[PBEsol] TaTe4 (110) (space group P4/mcc), 9.2 Å thin film: surface energy = 0.2 J/m²
[r²SCAN+D4] Mg3ZnO4 (space group R-3m), (11-20) surface, 7.6 Å film: ionization potential = 4.8 eV
[PBEsol] Pb3SeTe2 (10-10) (space group P-3m1), 3.9 Å thin film: surface energy = 0.5 J/m²
[r2SCAN] zinc-blende GaP, neutral missing P atom, supercell of 32 atoms: mean outward shift of the defect site's first shell of neighbours = -0.152 Å, largest shift of a host atom = 0.152 Å